Computed values

intermetallic MgIrZn2 in I-4m2, (100) face, film 5.6 angstroms in thickness by r²SCAN (remark: doubtful) => near-Fermi-level density of states (DOS, window half-width ≈ 0.2 eV) 0.386 states/eV per atom
S2 Se2 V5 in C2/m, (001) face, film 6.4 angstroms in thickness by PET-OMat-S (machine-learned potential) => surface energy σ 0.52 J/m²
Ge1 Ru6 Si5 in Pmmm, neutral missing Ru atom (VRu) (14-fold site), 24 atoms/cell by r²SCAN => near-Fermi-level density of states (DOS, window half-width ≈ 0.4 eV) 0.261 states/eV per atom
Pb6 Se7 Sn2 Te1 in Pm, S atom occupying a Se lattice site (SSe) (site 4 of 7), 1/14 substitution by HSE06 (remark: doubtful: it includes the strain energy of another functional's geometry) => ΔE_sub 0.19 eV
Ge1 Ru2 Sn1 in P4/mmm, neutral missing Ge atom (VGe), 32 atoms/cell by r²SCAN => average outward movement of the atoms coordinating the defect site 0.068 angstrom, largest host-atom relaxation distance 0.123 angstrom
intermetallic VPt4 in I4/m, (100) face, film 9.2 angstroms in thickness by r²SCAN => near-Fermi-level density of states (DOS, window half-width ≈ 0.2 eV) 0.799 states/eV per atom
strontium zirconium aluminum oxide (Sr2ZrAlO6) in Fm-3m, Hf atom occupying a Zr lattice site (HfZr), 1/4 substitution by HSE06 => ΔE_sub -0.20 eV
intermetallic MgSc2Hf in P4/mmm, neutral missing Sc atom (VSc), 48-atom host supercell, chemical potentials taken from the elemental phases by r²SCAN => ΔEf 2.16 eV
intermetallic Ce2Pd2Pb in P4/mbm, (100) face, film 3.9 angstroms in thickness by HSEsol => near-Fermi-level density of states (DOS, window half-width ≈ 0.2 eV) 1.183 states/eV per atom
intermetallic Pt2Au13 in P-1, neutral missing Au atom (VAu) (site 4 of 7), 30 atoms/cell by optPBE-vdW => near-Fermi-level density of states (DOS, window half-width ≈ 0.4 eV) 0.328 states/eV per atom
indium gallium telluride (In3Ga2Te5) in I4/mmm by r²SCAN => atomic volume 28.4 A^3/atom
intermetallic AlSn4 in Ccce, (001) face, film 13.2 angstroms in thickness by r²SCAN (remark: doubtful: it includes the strain energy of another functional's geometry) => surface energy σ 0.41 J/m²
strontium calcium oxide (Sr4CaO5) in I4/m, (110) face, film 22.6 angstroms in thickness by r2SCAN-L => ionization potential 3.35 eV
intermetallic Ca2Mg9La in C2/m, Cu atom occupying a Mg lattice site (CuMg) (site 3 of 3), 1/27 substitution by SOGGA11 (remark: doubtful: it includes the strain energy of another functional's geometry) => ΔE_sub 0.16 eV
manganese rhodium silicide (Mn2Rh3Si) in Cmmm, (010) face, film 6.3 angstroms in thickness by PBEsol => total magnetic moment per atom 1.39 μB/atom
Ba2 Mg1 O6 S1 in Fm-3m, (110) face, film 5.5 angstroms in thickness by optB88-vdW => ionization potential 4.44 eV